DFT results

Ca3Al2Ge3O12 garnet, Ru interstitial defect (Ru_i) / r²SCAN, against HSE06's band edges / defect's donor level, below the conduction-band bottom 1.70 eV / defect's deepest level, from the nearer band edge 2.61 eV
tetragonal Mg2BiI in I-42d, H interstitial defect (H_i) / r²SCAN+rVV10, against HSE06's band edges / defect's donor level, below the conduction-band bottom 0.91 eV / defect's acceptor level, above the valence-band top 0.89 eV / defect's deepest level, from the nearer band edge 0.66 eV / formation energy of interstitial H⁺ at the valence-band top 0.51 eV
cubic In3Al5O12 in Ia-3d, H interstitial defect (H_i) / a hydrogen-like model (on r²SCAN's band mass) (remark: a hydrogen-like estimate) / defect's donor level, below the conduction-band bottom 0.03 eV / defect's deepest level, from the nearer band edge 0.03 eV
CuAu-type InGaAs2, Se-on-As substitution (Se_As) / a hydrogen-like model (on r²SCAN+rVV10's band mass) (remark: a hydrogen-like estimate) / defect's donor level, below the conduction-band bottom 0.00 eV / defect's deepest level, from the nearer band edge 0.00 eV